First-principles data

compound  case  functional  remark  result
clean TiN(100) surface  reaction MoCl5 → MoCl4* + Cl* at a full inhibitor layer of benzoic acid (bound by PhCOOH → C7H5O2* + ½ H2; 5.6 per nm²), 1.78 nm² cell  r²SCAN+rVV10  not checked against measurements; a surface atom is drawn up, over an unknown barrier; from a constrained structure, not a true saddle; the adsorbed precursor is ionized, so this holds only at about one per cell  activation barrier (from the adsorbed state) 5.83 eV
bare Mo(110)  reaction C2H5O* → C2H4 + OH* at a full inhibitor layer of ethanol (bound by EtOH → C2H5O* + ½ H2; 5.9 per nm²), 1.54 nm² cell  optB88-vdW//r²SCAN+rVV10  r2SCAN+rVV10 missed its lab check on layers' densities and losses; the reference surface relaxed to a lower form  activation barrier 1.07 eV; largest barrier from a minimum on the path itself 1.72 eV; reaction energy (to the adsorbed products) 0.70 eV; reaction energy (to the separated products) 1.22 eV; desorption energy of the gaseous product 0.52 eV
amorphous WO3 with 4.1 OH per nm² (a model of tungsten's native oxide), carrying the product of O-H* + Ru(cymene)(chd) → O-Ru(chd)(cymene·H)*  reaction Ru(chd)(cymene·H)* + H2 → Ru(cymene·H)(H2)* + chd, 1.46 nm² cell  r²SCAN+rVV10  not checked against measurements; a higher saddle may lie on the way; a lower path may exist; an unconfirmed saddle; one patch of a glass that a learned potential made  activation barrier (from the adsorbed state) 1.19 eV; transition-state energy (relative to the separated reactants) 1.13 eV
amorphous Al2O3 with 7.2 OH per nm²  reaction acetone → acetone* (bound by its C and its O, with one of the surface's OH pulled off it and onto the C in the product's settled form), 1.11 nm² cell  ωB97M-V//r²SCAN+rVV10  r2SCAN+rVV10 missed its lab check on barriers; a lower path may exist; includes a surface proton's move; one patch of a glass that a learned potential made; the slab has a lower form  activation barrier (from the adsorbed state) 1.19 eV
hexagonal La₂O₃(0001) surface with a hydroxyl density of 10.0 OH/nm²  reaction O-H* + HfCp(NMe2)3 → O-Hf(NMe2)3* + CpH (HfCp(NMe2)3 = (cyclopentadienyl)tris(dimethylamido)hafnium), 1.20 nm² cell  optB88-vdW//r²SCAN+rVV10  r2SCAN+rVV10 missed its lab check on barriers; a lower path may exist; includes a rearrangement of the surface; other bonds change too; the slab has a lower form; the surface has many forms, and lower ones may exist  activation barrier (from the adsorbed state) 0.66 eV
β-Si3N4(0001) with 6.0 Si-H and 6.0 NH per nm²  reaction N-H* + Hf(NMe2)4 → N-Hf(NMe2)3* + HNMe2 (Hf(NMe2)4 = tetrakis(dimethylamido)hafnium), 1.50 nm² cell  r²SCAN+rVV10  this method missed its lab check on barriers  activation barrier (from the adsorbed state) 0.97 eV; transition-state energy (relative to the separated reactants) 0.14 eV
(0001) surface of wurtzite CoO bearing 5.7 bridging OH groups per square nanometre, representing cobalt native oxide  reaction O-H* + Mo(C6H6)2 → O-Mo(C6H6)(C6H6·H)*, 1.40 nm² cell  rev-vdW-DF2//r²SCAN+rVV10  r2SCAN+rVV10 missed its lab check on barriers; a lower path may exist; this method nearly closes the oxide's gap  activation barrier (from the adsorbed state) 1.58 eV
GaN(0001) with θ(OH) = 0.75 and θ(H₂O) = 0.25 per top-layer Ga atom  reaction O-H* + Hf(NMe2)4 → O-Hf(NMe2)3* + HNMe2 (with further changes of bonds; Hf(NMe2)4 = tetrakis(dimethylamido)hafnium), 1.05 nm² cell  optB88-vdW//r²SCAN+rVV10  r2SCAN+rVV10 missed its lab check on barriers; a lower path may exist; a lower, reacted state exists; the polar slab has an unscreened field; the slab has a lower form  activation barrier (from the adsorbed state) 0.31 eV
dimerized (100) face of Si₀.₅Ge₀.₅ (2×1 reconstruction, every dimer atom singly H-terminated)  reaction Ge-H* + Si3H8 → Ge-SiH3* + SiH3(SiH3), 1.22 nm² cell  HSE06-D3(BJ)//r²SCAN+rVV10  r2SCAN+rVV10 missed its lab check on barriers; one random arrangement of the alloy  activation barrier (from the adsorbed state) 2.15 eV; transition-state energy (relative to the separated reactants) 1.46 eV
methylated amorphous SiO2 (a model of SiOCH), with 2.8 Si-CH3 and 1.4 OH per nm², carrying the product of O-H* + Mo(cht)(CO)3 → O-Mo(CO)3(cht·H)*  reaction Mo(CO)3(cht·H)* + H2 → MoH(CO)3(cht·H)* + H* (with that H on an atom that held the fragment), 1.45 nm² cell  optB88-vdW//r²SCAN+rVV10  not checked against measurements; a higher saddle may lie on the way; one patch of a glass that a learned potential made; the precursor's own reaction is doubtful; the slab may have a lower form  activation barrier (from the adsorbed state) 1.04 eV; transition-state energy (relative to the separated reactants) 0.94 eV
bare Ru(0001)  reaction 2 PC8H18O3* → P2C16H34O5* + H2O* at a full inhibitor layer of octylphosphonic acid (bound by OctPO3H2 → PC8H18O3* + ½ H2; 5.7 per nm²), 1.57 nm² cell  r²SCAN+rVV10  this method missed its lab check on layers' densities and losses; the reference surface relaxed to a lower form  activation barrier 1.99 eV
amorphous HfO₂ surface with an OH density of 6.7 nm⁻²  reaction CoCp2 → Co(C5H5)* + C5H5* (CoCp2 = bis(cyclopentadienyl)cobalt), 1.19 nm² cell  rev-vdW-DF2//r²SCAN+rVV10  r2SCAN+rVV10 missed its lab check on barriers; a lower path may exist; a spin crossing wasn't calculated; a structure isn't fully relaxed; its electronic state is in doubt; one patch of a glass that a learned potential made; the path was followed in a higher electronic state; the saddle covers only part of the step  activation barrier (from the adsorbed state) 2.10 eV; transition-state energy (relative to the separated reactants) 1.20 eV
amorphous Ta₂O₅ surface with an OH density of 4.7 nm⁻²  reaction O-H* + MoCp2H2 → O-MoH2(C5H5)* + CpH (MoCp2H2 = bis(cyclopentadienyl)dihydridomolybdenum), 1.27 nm² cell  r²SCAN+rVV10  this method missed its lab check on barriers; one patch of a glass that a learned potential made; the slab has a lower form  activation barrier (from the adsorbed state) 2.14 eV; transition-state energy (relative to the separated reactants) 0.80 eV
Si(100)-(2×1), with one OH and one H on each dimer, and every OH on the same side of the row  reaction O-H* + Hf(MeCp)2Me(OMe) → O-Hf(MeCp)2Me* + MeOH (Hf(MeCp)2Me(OMe) = methoxo(methyl)bis(methylcyclopentadienyl)hafnium), 1.18 nm² cell  rev-vdW-DF2//r²SCAN+rVV10  r2SCAN+rVV10 missed its lab check on barriers  activation barrier (from the adsorbed state) 0.48 eV; transition-state energy (relative to the separated reactants) -0.48 eV
non-crystalline RuO₂ skin on Ru(0001) carrying 3.8 OH groups per nm² (native oxide of ruthenium, modelled)  reaction C3H9OSi* + H* → C3H10OSi at a full inhibitor layer of (dimethylamino)trimethylsilane (bound by SiMe3(NMe2) + H* → SiC3H9* + C2H7N; 2.5 per nm²), 1.57 nm² cell  RPBE//r²SCAN+rVV10  r2SCAN+rVV10 missed its lab check on layers' densities and losses; its electronic state is in doubt; one patch of a glass that a learned potential made  activation barrier 0.31 eV; reaction energy (to the adsorbed products) 0.03 eV; reaction energy (to the separated products) -0.49 eV; desorption energy of the gaseous product -0.52 eV
bare W(110)  reaction C3H4F3S* → C3H4F3* + S* at a full inhibitor layer of CF3C2H4SH (bound by CF3C2H4SH → C3H4SF3* + ½ H2; 6.1 per nm²), 1.48 nm² cell  r²SCAN+rVV10  this method missed its lab check on layers' densities and losses; the top and products are at different molecules of the layer  activation barrier 0.50 eV